Calculated properties

GeBi$_{4}$Te$_{7}$ in P-3m1 (+0.5% biaxial strain in the (0001) plane) was studied in rev-vdW-DF2, where its computed lowest direct band-gap energy E$_{dir}$ equals 0.366 eV. As measured, unstrained GeBi4Te7 (P-3m1) has a band gap of 0.21 eV (electrical resistivity).

Within DFT-PBE, ordered In$_{0.5}$Al$_{0.5}$P$_{0.5}$As$_{0.5}$ in P3m1 is found to have a computed lowest direct band-gap energy E$_{dir}$ of 0.710 eV.

Within LAK, ordered PbHf$_{0.5}$Zr$_{0.5}$O$_{3}$ in P4/mmm (at 5 GPa) is found to have a computed lowest direct band-gap energy E$_{dir}$ of 3.105 eV.

Zn$_{5}$MgO$_{6}$ in P3m1 was studied in PBE0@PBE, where its computed lowest direct band-gap energy E$_{dir}$ equals 3.410 eV.

Within HSE06@PBE, a 2D slab of WSeTe (+2% biaxial strain in its plane) is found to have a computed lowest direct band-gap energy E$_{dir}$ of 1.554 eV.

alpha-MgH2 in P42/mnm (at 4 GPa) was studied in PBE0, where its computed lowest direct band-gap energy E$_{dir}$ equals 6.682 eV.

Within DFT-PBEsol, Hf$_{2}$InSc$_{2}$N$_{5}$ in R-3m (at 3 GPa) is found to have a computed lowest direct band-gap energy E$_{dir}$ of 0.789 eV.

NbPO5 in C2/c was studied in WC, where its computed lowest direct band-gap energy E$_{dir}$ equals 2.829 eV.

ZnBeSe$_{2}$ in P3m1 was studied in revPBE, where its computed lowest direct band-gap energy E$_{dir}$ equals 2.241 eV.

Within DFT-PBEsol, ordered Mg$_{0.75}$Cd$_{0.25}$F$_{2}$ in Pmmm is found to have a computed lowest direct band-gap energy E$_{dir}$ of 5.018 eV.

Within DFT-PBEsol, a 2D slab of NbReS$_{2}$Te$_{2}$ (+1.2% biaxial strain in its plane) is found to have a computed lowest direct band-gap energy E$_{dir}$ of 1.181 eV.

Within WC, ZrSi$_{5}$N$_{8}$ in I-4 (+1.6% uniaxial strain along [100]) is found to have a computed lowest direct band-gap energy E$_{dir}$ of 2.921 eV.

Within HSE06@PBE, AlIn$_{2}$As$_{3}$ in Imm2 (on the lattice of In2AlP3) is found to have a computed lowest direct band-gap energy E$_{dir}$ of 1.741 eV.

Within hybrid DFT (HSE06), SnSc$_{2}$SrO$_{6}$ in R32 is found to have a computed lowest direct band-gap energy E$_{dir}$ of 2.935 eV.

Sc$_{2}$InN$_{3}$ in P-3m1 (on the lattice of YSc2N3) was studied in B3LYP, where its computed lowest direct band-gap energy E$_{dir}$ equals 3.658 eV.

Within RPBE, TiO2-II in Pbcn (+2.4% biaxial strain in the (010) plane, other dimensions held) is found to have a computed lowest direct band-gap energy E$_{dir}$ of 2.400 eV. Experiment gives unstrained TiO2 (anatase, I41/amd) a smallest direct gap of 3.5 eV.

Within HSE06@PBE, ordered Ge$_{0.75}$Si$_{0.25}$O$_{2}$ in C2/m (-0.8% uniaxial strain along [001]) is found to have a computed lowest direct band-gap energy E$_{dir}$ of 4.316 eV.

ordered Sb$_{2}$S$_{0.5}$Te$_{2.5}$ in Pm (-1.5% uniaxial strain along [001]) was studied in PBE0, where its computed lowest direct band-gap energy E$_{dir}$ equals 0.990 eV.

Ba2ZrTiO6 in Fm-3m was studied in WC, where its computed lowest direct band-gap energy E$_{dir}$ equals 2.377 eV.

Within DFT (LDA), ZnPbSTe in R3m is found to have a computed lowest direct band-gap energy E$_{dir}$ of 1.093 eV.

ordered Ge$_{0.5}$Si$_{0.5}$O$_{2}$ in Imm2 was studied in HSE06@PBE, where its computed lowest direct band-gap energy E$_{dir}$ equals 6.167 eV.

MgSn2O4 in Imma was studied in RPBE, where its computed lowest direct band-gap energy E$_{dir}$ equals 1.582 eV.

AuNa$_{2}$P in Cmcm (+1% uniaxial strain along [001]) was studied in HSE06@PBE, where its computed lowest direct band-gap energy E$_{dir}$ equals 0.813 eV.

Hf$_{7}$Ba$_{2}$O$_{16}$ in R-3 was studied in DFT (LDA), where its computed lowest direct band-gap energy E$_{dir}$ equals 4.193 eV.